1. PtNiAl₂ (I4̄m2), neutral Ni vacancy, 36-atom cell, from the pure elements: OFR2 (remark: doubtful: it includes the strain energy of another functional's geometry) formation enthalpy 1.2 eV